{"formula": "CuHfNS", "sg": "R-3m, rhombohedral", "xc": "r2SCAN", "volume [Å³ per atom]": 14.0}
{"formula": "Y4Ga2O", "sg": "I4/mmm, tetragonal", "xc": "r2SCAN", "mean interband ε2 from 800 to 2500 nm": 31}
{"formula": "Pd5AgSe", "sg": "P4/mmm, tetragonal", "xc": "r2SCAN", "bulk modulus [GPa]": 147}
{"formula": "Cu2AgAu4", "sg": "Pbam", "xc": "r2SCAN", "states at the Fermi level [per eV per atom]": 0.30}
{"formula": "ZnFeAlO4", "sg": "Imma", "xc": "HSE06", "calculated least direct gap [eV]": 3.03}
{"formula": "TiRhIrIn", "sg": "F-43m, cubic", "xc": "r2SCAN", "states at the Fermi level per eV per atom of its element (Ti 3d)": 0.61, "states at the Fermi level per eV per atom of its element (Rh 4d)": 0.64, "states at the Fermi level per eV per atom of its element (Ir 5d)": 0.49, "states at the Fermi level per eV per atom of its element (In 5s)": 0.021, "states at the Fermi level per eV per atom of its element (In 5p)": 0.19}
{"formula": "Cu6PS5Br", "sg": "R3c, rhombohedral", "xc": "r2SCAN", "bulk modulus [GPa]": 75}
{"formula": "K2MgSnS4", "sg": "I-4, tetragonal", "xc": "r2SCAN+rVV10", "electrons per atom (filled shells, K 3p)": 6.0, "band centre from the valence band top (filled shells, K 3p) [eV]": -12.57, "electrons per atom (filled shells, Sn 5s)": 1.1, "band centre from the valence band top (filled shells, Sn 5s) [eV]": -7.70, "electrons per atom (filled shells, Sn 5p)": 2.0, "electrons per atom (filled shells, S 3p)": 5.0}
{"formula": "Sc2Co2In", "sg": "Immm", "xc": "r2SCAN", "states at the Fermi level per eV per atom of its element (Sc 3d)": 0.57, "states at the Fermi level per eV per atom of its element (Co 3d)": 0.59, "states at the Fermi level per eV per atom of its element (In 5s)": 0.025, "states at the Fermi level per eV per atom of its element (In 5p)": 0.46}
{"formula": "BaCrO3", "sg": "C2221", "xc": "r2SCAN+U", "hole mass (along a) [m_e]": 5.5, "hole mass (along c) [m_e]": 9.4}
{"formula": "BaBiGaO4", "sg": "P21/m, monoclinic", "xc": "r2SCAN", "quadrupole coupling size (Bi) [MHz]": 602, "highest NQR line (Bi) [MHz]": 100, "field gradient Vzz (Ga) [×10²¹ V/m²]": -5.42, "field gradient's asymmetry (Ga)": 0.14, "quadrupole coupling size (Ga) [MHz]": 22.4, "highest NQR line (Ga) [MHz]": 11.2}
{"formula": "Mg3Pt12Sb", "sg": "P4/mmm", "xc": "r2SCAN", "resistivity times mean free path along worst axis [×10⁻¹⁶ Ω m²]": 20.2}
{"formula": "La2PdPtO6", "sg": "C2/m, monoclinic", "xc": "r2SCAN", "elastic constant (C44) [GPa]": 99.2, "elastic constant (C55) [GPa]": 16.1, "elastic constant (C66) [GPa]": 22.1, "elastic constant (C15) [GPa]": 6.7, "elastic constant (C25) [GPa]": -1.2, "elastic constant (C35) [GPa]": 18.5}
{"formula": "NaCa2PbCl8", "sg": "P2/m, monoclinic", "xc": "r2SCAN+rVV10", "formation energy [eV per atom]": -2.08}
{"formula": "niobium diarsenide", "sg": "C2/m, monoclinic", "xc": "r2SCAN", "interband ε2 (3 eV)": 24, "interband ε2 (5 eV)": 17}
{"formula": "RhPt9Al2", "sg": "P4/mmm, tetragonal", "xc": "r2SCAN", "magnetic moment [μB per atom]": 0.19}
{"formula": "Sr2MgIn7", "sg": "P-4m2", "xc": "r2SCAN", "resistivity times mean free path along worst axis [×10⁻¹⁶ Ω m²]": 66.6}
{"formula": "ScAlCO", "sg": "P63mc, hexagonal", "xc": "r2SCAN", "mean Bader charge (Sc) [e]": 1.93, "mean Bader charge (Al) [e]": 2.41, "mean Bader charge (C) [e]": -2.77, "mean Bader charge (O) [e]": -1.57}
{"formula": "Pd2AuGa", "sg": "P4/mmm, tetragonal", "xc": "r2SCAN", "mean interband ε2 from 800 to 2500 nm": 43}
{"formula": "K5HF4", "sg": "R-3m", "xc": "HSE06", "calculated least direct gap [eV]": 5.78, "calculated band gap with spin-orbit coupling [eV]": 4.64}
{"formula": "NaTlZrF6", "sg": "P-31c, trigonal", "xc": "r2SCAN", "hole mass (in the ab plane) [m_e]": 2.5, "hole mass (along c) [m_e]": 1.2}
{"formula": "CaNiTi2O6", "sg": "C2/c", "xc": "r2SCAN+U", "mean Bader charge (Ca) [e]": 1.66, "mean Bader charge (Ni) [e]": 1.33, "mean Bader charge (Ti) [e]": 2.30, "mean Bader charge (O) [e]": -1.27}
{"formula": "wurtz-stannite Li2CdGeO4", "xc": "r2SCAN", "mean Bader charge (Li) [e]": 0.90, "mean Bader charge (Cd) [e]": 1.26, "mean Bader charge (Ge) [e]": 2.41, "mean Bader charge (O) [e]": -1.37}
{"formula": "C8H18N2NiS2", "sg": "Pc, monoclinic", "xc": "r2SCAN + SOC", "r2SCAN gap with the coupling [eV]": 1.80}
{"formula": "CaCuGe2", "sg": "Cmcm", "xc": "r2SCAN", "wavelength (dip in reflectance) [nm]": 560, "reflectance (dip in reflectance) [%]": 43}
{"formula": "LiAgP2S6", "sg": "C2/c, monoclinic", "xc": "r2SCAN", "electron effective mass [electron masses]": 1.50}
{"formula": "Mg8Ir2In", "sg": "C2/m", "xc": "r2SCAN", "elastic constant (C11) [GPa]": 114, "elastic constant (C12) [GPa]": 28.6, "elastic constant (C13) [GPa]": 27.7, "elastic constant (C22) [GPa]": 88.4, "elastic constant (C23) [GPa]": 15.9, "elastic constant (C33) [GPa]": 86.5}
{"formula": "Cs2BaNpF8", "sg": "I-4m2", "xc": "HSE06", "calculated band gap [eV]": 4.15}
{"formula": "CsKWS4", "sg": "P21/m, monoclinic", "xc": "r2SCAN+rVV10", "distance to the next valence band [eV]": 0.00}
{"formula": "Rb4La3NpSe8", "sg": "R-3m, rhombohedral", "xc": "r2SCAN+rVV10", "energy above hull [meV/atom]": 1, "cohesive energy [eV/atom]": 4.67, "density [g/cm³]": 5.08, "formation energy with spin-orbit coupling [eV/atom]": -2.000}
{"formula": "YMg2Bi2", "sg": "P-3m1, trigonal", "xc": "r2SCAN+rVV10", "states at the Fermi level [per eV per atom]": 0.44}
{"formula": "Ac2RhBr", "sg": "R-3m, rhombohedral", "xc": "r2SCAN+rVV10", "volume [Å³ per atom]": 32.8}